Simulation summary

We ran derived from AMSET without the carriers' screening of phonons (r2SCAN's bands fitted to HSE06's, with spin-orbit coupling), and from the phonons' Boltzmann equation (r2SCAN+rVV10) on CuTeSeBr [P2_1/c, #14] (temperature: 300) and found that its p-type zT_max at 600 K with κ_lat extrapolated from 300 K is 0.69. When MnFeNi2B4 [Pmm2, #25] is calculated with r2SCAN, the net magnetic moment μ is 0.56 μ_B/atom. When Sc3C4 [Cmcm, #63] (spin-orbit: if heavy) is calculated with linear response in r2SCAN, the electron-phonon interaction constant λ is 0.27. We ran Boltzmann equation in r2SCAN on La2MgHfO6 [P2_1/c, #14] (temperature: 600) and found that its r²SCAN-calculated mean κ_ph at 600 K is 2.23 W/mK, its lattice thermal conductivity along the least conductive direction at 600 K (BTE, r2SCAN) is 2.00 W/mK, its anisotropy factor κ_lat(max)/κ_lat(min) at T = 600 K from the BTE with the r2SCAN meta-GGA is 1.18, its mean fractional phonon linewidth at T = 600 K from r²SCAN Boltzmann transport calculations is 5.93 % and its r2SCAN BTE coherent share of κ_lat at 600 K is 26.97 %.